First-principles data

MACE-MPA-0+D3(BJ) (machine-learned potential) run on tetragonal Cs2PtH4 (P4_2/mnm, No. 136), neutral Pt self-interstitial, 28-atom simulation cell, with respect to the elemental phases finished: defect formation enthalpy ΔHf = 1.9 eV
rMS-RPBEl run on monoclinic AgCdGaTe3(010) surface (Cm, No. 8), 6.7 Å thick film finished: ionisation energy = 5.0 eV